Task: estimate the r2SCAN+rVV10 result for VAgAs2Se6 (space group P1, triclinic).
Answer: E_form -0.27 eV/atom